First-principles data

| formula | space group | case | functional | remark | result |
|---|---|---|---|---|---|
| KNaO | P3m1, no. 156 | - | SevenNet-0+D3(BJ) (machine-learned potential) | doubtful: it relaxed to a cell whose proportions differ from the given one's by over 8% | V/N 18 Å³/atom |
| Sc2AuAl3(10-10) | P63/mmc, no. 194 | 4.6 Å film | HSE | - | N(E) within ~0.2 eV of EF 0.606 states/eV per atom |
| Co3AgCu3 | P63mc, no. 186 | - | MACE-MPA-0 (machine-learned potential) | - | elastic stiffness c44 42.40 GPa; Poisson's ratio (Hill) 0.326 |
| Pt4Se3SO16 | Imm2, no. 44 | - | PBE0-1/3 | doubtful: the cell and its end members may not have kept one structure | ΔE_mix vs. Cmcm PtSeO4 and Cmcm PtSO4 1.700 meV per atom |
| Ti4GeN3 | P63/mmc | In substituting for Ge, 16.7% In | r²SCAN | - | a 3.008 Å; c lattice constant 22.91 Å; mean dopant-site bond length (CN = 12) 2.917 Å; relative change in mean atomic volume 1.139 % |
| Ta3Te4 | P63/m | (0001) surface, 3.6 Å film | HISS | - | N(E) within ~0.2 eV of EF 0.574 states/eV per atom |
| KBr2Cl | Cm | Te substituting for Br (3-fold site), 1 in 16 | r²SCAN | - | calculated energy of the lowest unoccupied state relative to the highest occupied state 0.699 eV |
| Ca2Ag3In2(001) | C2/m, no. 12 | 6.5 Å film | r²SCAN | - | E_vac − EF 3.6 eV |